DFT results

NdMnSbO (space group P4/nmm) was studied in r²SCAN (remark: 4f moments left out), where its net magnetic moment equals 0.0 μB per atom. Within HSE06, HgCdSiTe4 (space group I-4) is found to have a theoretical band gap of 1.4 eV. Na2Ru(OH)6 (space group P-1) was studied in r2SCAN+rVV10, where its largest atomic moment equals 1.18 μB and its magnetisation equals 0.00 T. Within a fit to the RPA's screening (on r2SCAN's bands), Na3TlCl4 (space group Pm-3m) is found to have an inverse range of the screening of 1.16 Å⁻¹. RbAlSb2 (space group Cc) was studied in HSE06, where its theoretical band gap equals 1.5 eV. BaIr2GeSi (space group P4/nmm) was studied in r²SCAN, where its net magnetic moment equals 0.0 μB per atom. Within HSE06, Rb2CuSb (space group Cmcm) is found to have a theoretical band gap of 1.7 eV. Within the learned potential PET-OMATPES, at its own relaxed structure and not DFT's, AgGdZn2Te4 (space group I-42m) is found to have a volume in a learned potential, at its own relaxed structure of 32.98 Å³ per atom, a formation energy in a learned potential, at its own relaxed structures of -0.702 eV per atom and an energy above rivals in a learned potential, at its own relaxed structures of 134 meV per atom. NbBi (space group P4/nmm) was studied in r²SCAN, where its net magnetic moment equals 0.0 μB per atom. Fe2IrO6 (space group P42/mnm) was studied in r²SCAN (remark: the magnetic order is undecided), where its net magnetic moment equals 0.0 μB per atom. Within PBE, LiNdS2 (space group R-3m) is found to have a volume of 22 Å³ per atom. Rb3ScF6 (space group P2_1/c) was studied in r²SCAN, where its volume equals 19 Å³ per atom. Within PBEsol+DMFT at 600 K, paramagnetic, CaCu2O3 (space group Pmmn) (double counting: following, kelvin: 600) is found to have a paramagnet's largest lasting local moment along one axis by DMFT of 0.8 μB and a largest instantaneous local moment along one axis by DMFT of 0.93 μB. Eu3NbO6 (space group P2_1/c) was studied in r²SCAN, where its formation energy equals -3.2 eV per atom. V2CN (space group R-3m) was studied in PBE, where its shear modulus equals 178 GPa and its Young's modulus equals 446 GPa. Within r2SCANh, hollandite-type MnO2 is found to have a net magnetic moment of 0.0 μB per atom. NiPd2F6 (space group P4_2/mnm) was studied in r²SCAN, where its largest altermagnetic splitting equals 0.19 eV, its mean altermagnetic splitting equals 0.043 eV and its lead of the best altermagnetic order over the best other equals 7.5 meV per magnetic atom. Within PBE, MnRu3C (space group Pm-3m) is found to have a largest atomic moment of 3.65 μB, a magnetisation of 0.55 T, a size of the spin polarisation at Fermi level of 61 % and a lead of parallel spins over the best other order of 168 meV per magnetic atom. Ni2BeGe (space group Fm-3m) was studied in r²SCAN, where its volume equals 10 Å³ per atom. Within r²SCAN, V6Ge2C (space group P-62m) is found to have a shear modulus of 113 GPa and a Young's modulus of 284 GPa. Within rev-vdW-DF2, Cl2O (space group I4_1/amd) is found to have a theoretical least direct gap of 0.95 eV. Within PBE, Yb2PdPb (space group Fm-3m) is found to have a theoretical band gap of 0.0 eV. Pb2BiO4Cl (space group P4mm) was studied in HSE06+D3, where its formation energy equals -1.1 eV per atom. TaMnBe (space group Amm2) was studied in r²SCAN, where its formation energy equals -0.1 eV per atom. Within r²SCAN, Ca2YNbO6 (space group P2_1/c) is found to have a density of 4.55 g/cm³, an energy above competing phases of 10 meV/atom and a cohesive energy of 6.57 eV/atom. K2AgBSe4 (space group P-1) was studied in r2SCAN+rVV10, where its theoretical band gap equals 1.9 eV. Th2UTe6 (space group Immm) was studied in PBE, where its density equals 8.31 g/cm³, its energy above competing phases equals 140 meV/atom, its cohesive energy equals 4.59 eV/atom and its states at Fermi level equals 0.63 per eV per atom. Within r²SCAN, Zr3Ir (space group I-42m) is found to have a formation energy of -0.6 eV per atom. Na2H(BH4) (space group Pmc2_1) was studied in r²SCAN, where its density equals 1.11 g/cm³, its energy above competing phases equals 30 meV/atom and its cohesive energy equals 2.83 eV/atom. Within the RPA on formation and cohesion (on PBEsol's orbitals), Ba2AsF (space group Pmmn) (remark: from grey As) is found to have a formation energy by the RPA of -2.28 eV per atom. CsAu3S2 (space group R-3m) was studied in DD-RSH-CAM with spin-orbit coupling, where its theoretical band gap equals 3.3 eV. Within r2SCAN+rVV10, K2NiBr6 (space group P2_1/c) is found to have a net magnetic moment of 0.0 μB per atom.